First-principles data

In6Te11Se4 in Cm, No. 8 was studied in r²SCAN+rVV10, where its volume per atom equals 32.4 A^3/atom.
SbNOF6 in P-1, No. 2 was studied in r²SCAN+rVV10, where its shear modulus G equals 9 GPa and its E equals 23 GPa.